Computed values

NaHg2InO4 [C2/m] by an optimally tuned hybrid (PBE-based, with a spin-orbit correction) -> calculated excess of the least direct gap over the band gap, by the optimally tuned hybrid 0.15 eV
CsPS2F2 [Amm2] by hybrid DFT (HSE06) -> calculated band gap 4.75 eV
Hf3Ru3SbAs2 [P-62m] by a learned potential, harmonic, on a structure that the potential relaxed and DFT didn't -> lowest optical phonon at Γ (negative if imaginary) by a learned potential -27 cm⁻¹, highest phonon at Γ without the LO shift by a learned potential 272 cm⁻¹, lowest phonon among the waves that double the cell (negative if imaginary) by a learned potential 41 cm⁻¹, most imaginary phonon (negative, or 0 if there is none) by a learned potential -27 cm⁻¹, top of the phonon spectrum by a learned potential 292 cm⁻¹
MgPd2Sn [Cmcm] by DFT (r2SCAN) -> magnetic moment 0.00 μB per atom
LiSn2Se3 [P-3m1] by r²SCAN+rVV10 -> volume 23.6 Å³ per atom
HfS3 [P21/m] by r²SCAN+rVV10 -> density-of-states mass of the electrons 1.36 mₑ, electron mass in the lightest direction 0.28 mₑ, electron mass in the heaviest direction 14.23 mₑ, electrons' distance to the next band at their edge 0.79 eV, density-of-states mass of the holes 2.13 mₑ, hole mass in the lightest direction 0.41 mₑ
B2 YIr [Pm-3m] by DFT (r2SCAN) -> spin polarisation of the current, negative for the minority spin 0.0 %, lowest plasma frequency of any direction 3.70 eV, highest plasma frequency of any direction 3.70 eV, resistivity times mean free path 27.8 10⁻¹⁶ Ω m², resistivity times mean free path, along the best axis 27.8 10⁻¹⁶ Ω m², resistivity times mean free path, along the worst axis 27.8 10⁻¹⁶ Ω m²
NaCa2N [P63/mmc] by DFT (r2SCAN) (remark: relaxed again to a volume 9% larger than its try's) -> phonon-limited resistivity at 300 K 7.7 μΩ cm
ordered Mg0.75Zn0.25O [I4/mmm] by DD-RSH-CAM with spin-orbit coupling -> calculated band gap 6.31 eV
NaScTe2 [R-3m] by hybrid DFT (HSE06) -> calculated least direct gap 2.15 eV
Rb2Ca2SbAs [P4mm] by hybrid DFT (HSE06) -> calculated band gap 2.14 eV
HCl [P63/m] by r²SCAN+D4 -> magnetic moment 0.00 μB per atom